When CdAl$_2$Ga$_6$Pd$_6$ (R-3) is calculated with r²SCAN, the Pd$_2$Ga$_2$Al–Pd$_2$Ga$_2$Cd mixing energy (P-3m1 endmembers as reference) is 1.454 meV/atom.

We ran optPBE-vdW on Pd6Ga6AlCd2 (R-3) and found that its Pd$_2$Ga$_2$Al–Pd$_2$Ga$_2$Cd mixing energy (P-3m1 endmembers as reference) is -3.578 meV/atom.